Computed values

Within r2SCAN, Mg2Ti2Ir2InAl (space group P-4m2) (+0.5% biaxial strain in the (001) plane) (remark: doubtful) is found to have a mean electron effective mass of 2.19 m_e.

Within HSE06, SrCuInS3 (space group Cmcm) (-0.5% uniaxial strain along [001]) is found to have a calculated smallest direct gap of 1.606 eV.

Within r2SCAN, LaSc2Si4 (space group Immm) (-1.5% biaxial strain in the (001) plane, other dimensions held) is found to have a mean distance to the nearest neighbour of 2.571 Å, a shortest distance from Sc to its first shell of neighbours of 2.718 Å and a longest distance from Sc to its first shell of neighbours of 2.849 Å.

Within PBEsol, YPd4Cu2Si (space group R-3m) (+1.5% biaxial strain in the (0001) plane) is found to have a density of states within about 0.2 eV of the Fermi level of 0.480 states/eV per atom, an energy relative to the unstrained cell of 5.026 meV/atom and a mean in-plane stress, positive in tension of 3.567 GPa.